Computed values

[rev-vdW-DF2] *RhCl(PF3)2 → *Rh(PF3)2 + *Cl on Rh(111) predosed with oxygen to 5.1 atoms nm⁻², simulation cell of 1.57 nm² in the surface plane (remark: the barrier may be too high, as the path starts above the reactants' lowest state): Rh-Cl bond length in the transition state (breaking bond) = 2.92 Å, ν_imag of the transition state (magnitude, slab frozen) = 48 cm^-1, net adsorbate charge at the transition state from Bader analysis = -0.14 e, E_ZPE(TS) − E_ZPE(IS) = -0.02 eV